DFT results

Task: estimate the AMSET in r2SCAN with spin-orbit coupling result for hexagonal LaSeF in P6₃/mmc, hexagonal (temperature: 300, carriers: holes, doping: 19).
Answer: hole mobility at 300 K (AMSET) 12 cm²/Vs, S (AMSET, p = 10¹⁹ cm⁻³, T = 300 K) 298 μV/K and AMSET-calculated p-type power factor maximized over carrier concentration at 300 K 13.1 μW/(cm K²)